With SCAN, we obtain for InAl₂P₃ (space group C2/m) (at p = 0.5 GPa) (remark: doubtful) an effective mass of electrons of 0.25 mₑ.
Calculations on LaTaO4 (space group Pbca) (+2.4% biaxial strain in the (001) plane, other dimensions held) with r2SCAN+SOC yield an effective mass of electrons of 0.89 mₑ.